When a gain peak (mostly the symmetric C-H stretch of CH3 bonded to Hf) in the infrared difference spectrum (after less before, reacting groups only, field normal to the surface, 20 cm-1 line width) of the step O-H* + Hf(MeCp)2Me(OMe) → O-Hf(MeCp)2Me* + MeOH on OH-terminated α-cristobalite SiO2(101) with 4.9 single Si-OH groups per nm² (A_cell = 1.6 nm²) is calculated with r²SCAN+rVV10 (remark: not checked against measurements; the product may have lower forms), the infrared intensity gained (per cell, as that of one line of the same height) is 3.8 km/mol.